Calculated properties

Calculations on the band of the bend of OH bonded to Hf and Si (mixed with the Si-O stretch of OH bonded to Si; bend of OH bonded to Si; the higher in wavenumber of 2 such; 2 modes per cell) at the reacting site before the step Hf-O-H* + SiH(NMe2)3 → Hf-O-SiH(NMe2)2* + HNMe2 (earlier: HfCl4 binds at O-H and loses Cl as HCl, then H2O replaces the grafted group's Cl with OH, releasing HCl (three times)) on SiO₂(101) (α-cristobalite, 4.9 single silanols/nm²) (cell area 1.6 nm²) with rev-vdW-DF2 (remark: not checked against measurements) yield an integrated IR absorption intensity per cell, polarised along the surface normal of 16 km/mol. With rev-vdW-DF2, we obtain for the band of the wag of H bonded to two B (mixed with the bend of BH bonded to B and Si; wag of BH2 bonded to B; the higher in wavenumber of 2 such; one mode per cell) at the reacting site after the step Si-H* + B2H6 → Si-B2H5* + H2 on H-passivated Si(100)-2×1 surface made up of H–Si–Si–H dimers (cell area 1.2 nm²) (remark: not checked against measurements; the product may have lower forms) an integrated IR absorption intensity per cell, polarised along the surface normal of 0.0 km/mol.